Computed values

| compound | symmetry | theory | remark | undoped conductivity over relaxation time (600 K) [×10¹⁸ per Ω m s] | undoped conductivity over relaxation time (900 K) [×10¹⁸ per Ω m s] |
|---|---|---|---|---|---|
| AgInGeTe₄ | I4̄ | r²SCAN with spin–orbit coupling | The undoped crystal's own electrons and holes change the coefficient by 10 μV/K or more up to 10¹⁸ per cm³ at 900 K, and the second set's often at heavier doping and lower temperature too. Those values hang on the gap, and on giving electrons and holes the same relaxation time. r2SCAN usually makes a gap too narrow. HSE06 gives these bands a gap of 1.10 eV | 0.0034 | 0.076 |